Computed values

With HSE06, we obtain for Li$_{2}$TiN$_{2}$ in P$\bar{3}$m1 a cell volume per atom of 8.6 Å³ per atom. With PET-OMat-S (machine-learned potential), we obtain for ZrCoGe in Pnma a cell volume per atom of 15.6 Å³ per atom. With TM, we obtain for PtNiFe6N2 in Fm-3m a cell volume per atom of 10.8 Å³ per atom. With r2SCAN, we obtain for ScPtCuSn in F$\bar{4}$3m a cell volume per atom of 17.0 Å³ per atom.